Calculated properties

crystal & space group & theory & remark & highest Γ-point phonon frequency [cm⁻¹] \\
\hline
SrAg2SeS & I4cm & r²SCAN+rVV10 & has imaginary modes; without LO-TO splitting & 222 \\